First-principles data

Within r²SCAN+rVV10, a V_Se× center in Bi₄As₂Se₃ in P-3m1 is found to have a change of the net moment by a vacancy of 0.00 μB. Within r²SCAN, a V_Al× center in Ga₂AlN₃ in Imm2 is found to have a change of the net moment by a vacancy of 3 μB. A V_Se× center in MgHg₂CdSe₄ in I-42m was studied in r²SCAN+rVV10, where its change of the net moment by a vacancy equals 0.00 μB. A V_Pt× center in MgPt₇ in Fm-3m was studied in r²SCAN, where its change of the net moment by a vacancy equals 0.00 μB. Within r²SCAN, a neutral N vacancy in CuTi6N4 in R-3m is found to have a change of the net moment by a vacancy of 0.00 μB. Within HSE, a neutral O vacancy in CdSb2O6 in P-31m is found to have a change of the net moment by a vacancy of 0.00 μB. A V_Cu× center in CuHg₂BSe₄ in I-4 was studied in r²SCAN, where its change of the net moment by a vacancy equals 0.00 μB. Within r²SCAN, a V_Sr× center in Sr₃Cu₄Ag₄ in Immm is found to have a change of the net moment by a vacancy of 0.00 μB. A V_Mn× center in Heusler Ni₂MnSb was studied in r²SCAN, where its change of the net moment by a vacancy equals -4.08 μB. Within r²SCAN, a V_Ga× center in BaAu₅Ga₃ in Cmcm is found to have a change of the net moment by a vacancy of 0.00 μB. Within r²SCAN+rVV10, a neutral Se vacancy in Zn4TeSe3 in R3m is found to have a change of the net moment by a vacancy of 0.00 μB. Within r²SCAN, a V_Lu× center in Lu₄Hf₃O₁₂ in P-1 is found to have a change of the net moment by a vacancy of 1 μB. Within r²SCAN, a neutral K vacancy in KCuSe in P63/mmc is found to have a change of the net moment by a vacancy of 0.00 μB. Within r²SCAN+U, a Vac_V× center in Magnéli phase V₇O₁₃ is found to have a change of the net moment by a vacancy of -5 μB. A neutral Ta vacancy in sulvanite-type Cu3TaSe4 in P-43m was studied in r²SCAN, where its change of the net moment by a vacancy equals 1 μB. Within r²SCAN, a neutral Sr vacancy in Sr2Ag5Sn3 in Ibam is found to have a change of the net moment by a vacancy of 0.00 μB. Within r²SCAN, a V_O× center in Ba₃SrRu₂O₉ in C2/c is found to have a change of the net moment by a vacancy of 0.00 μB. Within r²SCAN+U, a Vac_V× center in RaV₄O₁₀ in P-1 is found to have a change of the net moment by a vacancy of -5 μB. Within r²SCAN, a V_Cd× center in ilmenite-type cadmium metastannate is found to have a change of the net moment by a vacancy of 0.00 μB. Within r²SCAN+rVV10, a V_Ag× center in AgTe₂ in C2/m is found to have a change of the net moment by a vacancy of 0.00 μB. Within r²SCAN, a V_Ga× center in Sr₃Pt₂Ga in Cmcm is found to have a change of the net moment by a vacancy of 0.00 μB. A V_Te× center in ordered Bi₂Te₁.₅Se₁.₅ in R3m was studied in r²SCAN+rVV10, where its change of the net moment by a vacancy equals 0.00 μB. A V_O× center in Pb₂MoO₅ (dilead molybdate) in C2/m was studied in r²SCAN, where its change of the net moment by a vacancy equals 0.00 μB. A V_O× center in LiNbO3-type manganese titanate was studied in r²SCAN+U, where its change of the net moment by a vacancy equals 0.00 μB.